Simulation summary

CaLaMn2Ge4 (No. 119); r2SCAN; total magnetic moment per atom: 0.04 Bohr magnetons per atom
NaMn3B2O9 (C2/m); r2SCAN; volumetric mass density: 4.00 g/cm^3; decomposition energy ΔE_d (compound minus competing phases): 132 meV atom⁻¹; atomisation energy per atom: 5.37 eV atom⁻¹; D(E_F): 0.19 per eV per atom
strontium gadolinium tantalate (No. 14); r2SCAN; negative of the energy of reaction with solid silicon: 0.98 eV per Si atom; first-step mass gain due to Si uptake: 6.8 %
CaCu2 (No. 74); PBE; total magnetic moment per atom: 0.00 Bohr magnetons per atom